Computed values

Q: What does r²SCAN ΔSCF on r²SCAN+rVV10 geometries give for a C atom (bonded to 3 H and Si; one of 3 alike) of intact adsorbed SiMe3(OMe) on distorted, bare (100) slab of cubic TaN (coverage = 0.65/nm2) (remark: its lab check passed, but had no case like this; the thin slab distorts; the surface is metastable, as it has a lower form; the slab is probably too thin, so it may be 0.4 eV off; at best metastable, as a reacted form is lower; a charge-transfer final state, so the main line may lie higher)?
A: The C 1s binding energy (referenced to the Fermi level, calibrated to one measured line) is 286.17 eV.

Task: estimate the HSE06 hybrid DFT result for Co incorporated on the Sn sublattice (Co_Sn) in tetragonal rutile SnO2 (total spin moment of 1 μB in the 0 charge state and 2 μB in the -1 charge state, with a metastable structure in the -1 charge state) (remark: a lower electronic state was found).
Answer: transition level ε(0/1−) measured from the VBM 1.54 eV and transition level ε(0/1−) measured down from the CBM 1.32 eV

Q: What does HSE06 on r²SCAN geometries give for an O atom (bonded to 4 In; 2.93 Å from the defect) at an O vacancy with one H 2.1 Å away (charge -1; as H on metal; the missing O was bonded to 1 In and 3 Zn; the metals nearest to the vacant site are Zn at 1.6 Å, Zn at 1.9 Å, In at 2.0 Å, Zn at 2.7 Å and Zn at 3.3 Å) in amorphous 3:1:1 indium-gallium-zinc oxide (remark: such values missed their lab check; a learned potential made the glass; it may ionize in a larger cell; metals trap two of the electrons, and in HSE06 such forms are almost never as stable as charge +1)?
A: The ¹⁷O C_Q is 1.90 MHz.

Q: What does HSE06 on r²SCAN geometries give for an O atom (bonded to 4 Zn; 2.85 Å from the defect) at interstitial H (charge -1; as H on metal; nearest metals Zn at 1.6 Å, Zn at 1.7 Å, In at 3.3 Å, Zn at 3.5 Å and In at 3.6 Å) in a-InZnO (In:Zn = 1:1) (remark: such values missed their lab check; a learned potential made the glass; usually not the lowest form at this charge)?
A: The ¹⁷O C_Q is 1.61 MHz.

Task: estimate the DD-RSH-CAM result for K incorporated on the Al sublattice (K_Al) in cubic ordered Ga0.875Al0.125As (space group F-43m, cubic) (ordered alloy).
Answer: distance between K and its nearest neighbor As in the 0 charge state 2.82 Å, distance of the K atom from the lattice site, charge 0 1.18 Å, distance between K and its nearest neighbor As in the -1 charge state 2.80 Å, distance of the K atom from the lattice site, charge -1 1.04 Å, distance between K and its nearest neighbor As in the -2 charge state 2.86 Å and distance of the K atom from the lattice site, charge -2 1.00 Å

Task: estimate the PBEsol on r²SCAN geometries result for Zn on Mo's site in amorphous Mo2C (mean over sites) (remark: not checked against measurements; a learned potential made the glass).
Answer: energy of substitution with Zn and Mo chemical potentials taken from the bulk elements 0.76 eV

Task: estimate the DFT (PBEsol) result for the band of the rock of CH3 bonded to Si (mixed with the bend of OH bonded to Al; the higher in wavenumber of 2 such; 4 modes per cell) at the reacting site after the step O-H* + SiMe3(NMe2) → O-SiMe3* + HNMe2 on AlN(10-10), with one OH on each top Al and one H on each top N (0.9 nm² cell) (remark: not checked against measurements; the product may have lower forms; rough, from few k-points).
Answer: I_IR per cell (in-plane, x + y) 500 km/mol

Q: What does r2SCAN meta-GGA give for an isolated 3.01 nm thick (11-20) slab of hexagonal Os (space group P6_3/mmc, hexagonal) (decomposed using atomic-sphere projections, conduction along [0001] at 300 K, film of 22 atomic planes) (remark: magnetic here, unlike the bulk, perhaps spuriously; functionals differ widely on its moments)?
A: The proportion of the total ballistic conductance G_bal in atomic plane 1, counting from the top is 6.4 %, the proportion of the total ballistic conductance G_bal in atomic plane 2, counting from the top is 4.4 %, the proportion of the total ballistic conductance G_bal in atomic plane 3, counting from the top is 4.2 %, the proportion of the total ballistic conductance G_bal in atomic plane 4, counting from the top is 4.4 %, the proportion of the total ballistic conductance G_bal in atomic plane 5, counting from the top is 4.2 % and the proportion of the total ballistic conductance G_bal in atomic plane 6, counting from the top is 4.3 %.

Q: What does r²SCAN-D4//ωB97X-D3(BJ) give for the gas-phase protolysis Si(CH3)(N(CH3)2)(NH2)2 + NH3 → Si(N(CH3)2)(NH2)3 + CH4?
A: The enthalpy of reaction at 298 K is -71.7 kJ/mol.

Q: What does G0W0@ωB97X-D3(BJ)//ωB97X-D3(BJ) give for gaseous Sb(NEtMe)2(OH) (name: bis(ethylmethylamido)(hydroxo)antimony) (remark: not checked against measurements)?
A: The electron binding energy of occupied level 14, numbered downward from the highest with degenerate levels taken together is 16.2 eV, the electron binding energy of occupied level 15, numbered downward from the highest with degenerate levels taken together is 17.9 eV, the electron binding energy of occupied level 16, numbered downward from the highest with degenerate levels taken together is 19.3 eV, the electron binding energy of occupied level 17, numbered downward from the highest with degenerate levels taken together is 19.7 eV, the electron binding energy of occupied level 18, numbered downward from the highest with degenerate levels taken together is 21.7 eV and the electron binding energy of occupied level 19, numbered downward from the highest with degenerate levels taken together is 23.9 eV.

Task: estimate the HSE06 on r²SCAN geometries result for a Zn atom (bonded to 5 O; 3.56 Å from the defect) at an O vacancy holding one H (charge +1; as H on metal; the missing O was bonded to 3 Ga; nearest metals Ga at 1.9 Å, Ga at 2.0 Å, Ga at 2.3 Å, Ga at 3.4 Å and Ga at 3.4 Å) in a-GaZnO (Ga:Zn = 5:1) (remark: such values missed their lab check; a learned potential made the glass).
Answer: nuclear quadrupole coupling constant C_Q of ⁶⁷Zn -11.7 MHz

Task: estimate the optB86b-vdW on r²SCAN geometries result for Co incorporated on the Al sublattice (Co_Al) in cubic OsAl intermetallic (space group Pm-3m, cubic) (chemical-potential range limited by precipitation of the pure elements or by vacancies forming spontaneously, without other compounds as competing phases) (remark: not checked against measurements).
Answer: dissolution energy of Co from bulk Co (Os-rich) 0.84 eV and dissolution energy of Co from bulk Co (Al-rich) 1.58 eV

Task: estimate the DFT (PBEsol) result for Zn at the coincidence interface of Mo(110) with bcc Ta(110) (one solute atom per 0.63 nm², matched at 9:8 surface cells, rotated by 19.5°, Ta strained by 1.1% and 1.1%) (remark: not checked against measurements; an idealized interface, with no sites tried inside the Ta; an atom of the conductor has entered the other material).
Answer: min E_seg vs. substitutional solute in bulk Mo (E_seg < 0: segregation favored) -0.32 eV

Q: What does r²SCAN with semicore states give for an O atom (bonded to 1 In, 1 Ga and 2 Zn at 1.88 to 2.19 Å) in amorphous 2:1:3 indium-gallium-zinc oxide (pristine structure from quench run 6) (remark: such values missed their lab check; a learned potential made the glass)?
A: The ¹⁷O C_Q is -2.49 MHz.

Task: estimate the PBE0-D3(BJ)//ωB97X-D3(BJ) result for the gas-phase dissociation PMe2(tBu) → PMe2 + tBu (remark: not checked against measurements).
Answer: BDE at 0 K 2.60 eV

Task: estimate the BEEF-vdW on rev-vdW-DF2 geometries result for an ordered monolayer of the carboxylic acid C13H23F3O2 (R-COOH → RCOO* + ½ H2, R = 12,12,12-trifluorododecyl) on bare Ir(111) (4.49 molecules per nm², 2 per cell) (remark: not checked against measurements; a thicker slab probably binds a little more strongly).
Answer: energy change per molecule on reaction of the gas with the uncoated surface (negative if energy is released) -1.22 eV

Q: What does ωB97X-D3(BJ) give for the gas-phase activation of SiHCl3 by Ru(tmm)(CO)2 leading to the oxidative addition product RuH(SiCl3)(tmm)(CO)2 (tmm: trimethylenemethane) (remark: a species has a lower, rearranged form; the bond is only partly broken in the product)?
A: The product Si-H distance for the bond that was broken is 1.79 Å, the Si–H Mayer bond order in the product (broken bond) is 0.40, the product Ru-Si bond length (bond formed by the reaction) is 2.35 Å, the Mayer bond order of the new Ru-Si bond in the product is 0.76, the product Ru-H bond length (bond formed by the reaction) is 1.63 Å and the Mayer bond order of the new Ru-H bond in the product is 0.52.

Q: What does ωB97X-D3(BJ) give for the reactant complex of the gas-phase abstraction Ru(CH3)Cp(CO)2 + CH3 → Ru(CH2)Cp(CO)2 + CH4 (S = 1/2)?
A: The entropy difference ΔS vs. free reactants (298 K, 1 bar) is -97.5 J/(mol K), the q_Hirshfeld (first reactant fragment) is -0.01 e and the spin density summed over the first reactant's atoms is 0.04.

Q: What does HSE06 hybrid DFT give for N on O's site next to Ti on Hf's site in monoclinic HfO2 (space group P21/c) (charge +2, spin 1/2, on the O site with 3 Hf at a mean 2.08 Å, about C1 symmetry, nucleus: Hf with 7 O at 2.06 to 2.26 Å, 3.1 Å from the atom with the most spin)?
A: The net spin within the atom's Voronoi cell is 0.006 electrons, the l = 1 component of the spin population in the atom's PAW sphere is 0.001 electrons and the N_d↑ − N_d↓ in the atom's PAW sphere is 0.004 electrons.

Q: What does r2SCAN meta-GGA give for Pd substituting for Pt at the unstable stacking fault for 1/6[11-2] slip on (111) in cubic Pt (space group Fm-3m, cubic)?
A: The net atomic charge of Pd from Bader analysis, site nearest the fault plane is 0.16 e, the d_NN(Pd), site closest to fault plane is 2.786 Å, the Bader charge of Pd far from the fault is 0.17 e, the shortest bond length of Pd in the bulk-like region away from the fault is 2.784 Å and the ΔV_rel at a site remote from the fault plane is -0.5 Å3.

Q: What does r2SCAN meta-GGA give for Al on Si's site next to interstitial O in 4H-SiC (space group P63mc) (4H polytype, charge +1, Cs symmetry, local vibrational mode: the 3rd highest of 4, mainly a stretch of Si-O, in a phonon gap)?
A: The kinetic energy fraction of the mode localized on a C neighbor at 1.97 Å from the defect Al is 0.32, the KE(defect O)/KE(mode) is 0.24, the kinetic energy fraction of the mode localized on a Si neighbor at 1.73 Å from the defect O is 0.12, the fraction of the mode's kinetic energy on a nearby Si atom is 0.05, the KE(defect Al)/KE(mode) is 0.03 and the kinetic energy fraction of the mode localized on a C neighbor at 1.33 Å from the defect O is 0.03.

Task: estimate the DD-PBE0 on HSE06 geometries result for Ga on Si's site next to S on O's site in alpha-quartz SiO2 (space group P3221) (charge 0, spin 1/2, about C1 symmetry, nucleus: O with 1 Si at 1.59 Å and 1 Ga at 1.79 Å, 2.89 Å from the atom with the most spin).
Answer: ¹⁷O isotropic hyperfine coupling constant -14.5 MHz, electron–nuclear dipolar coupling constant T for ¹⁷O (A∥ = A_iso + 2T) -5.80 MHz, ¹⁷O nuclear quadrupole coupling e²Qq/h -4.76 MHz and net spin within the atom's Voronoi cell 0.033 electrons

Task: estimate the LAK on r²SCAN geometries result for an O atom (bonded to 2 In and 1 Zn at 2.02 to 2.20 Å) in a-InZnO (In:Zn = 1:2) (pristine structure from quench run 7) (remark: such values missed their lab check; a learned potential made the glass).
Answer: ¹⁷O C_Q 3.04 MHz

Task: estimate the RPBE result for an isolated W adatom on Ag(110) (remark: the same calculation in r2SCAN+rVV10 missed its lab check on barriers; the adatom is metastable, as it's lower once it enters or rearranges the surface).
Answer: adatom migration barrier for hopping in the second most favourable direction 1.148 eV and E_a (exchange mechanism, adatom with surface atom) 0.057 eV